DFT results

## the reaction Hf(cyclo[CCHCHCHCH])(NH)Cl* → Hf(NH)Cl* + cyclo[CCHCHCHCH]* on Hf/N-terminated HfN(100)
rev-vdW-DF2 results
remark: the saddle has no imaginary mode on a rigid slab; a much lower path may exist; DFT didn't follow the whole path
Hf-C distance in the transition state (breaking bond): 2.45 Å
net Bader charge on the adsorbate in the transition state: -1.56 e
zero-point correction to the forward barrier: -0.11 eV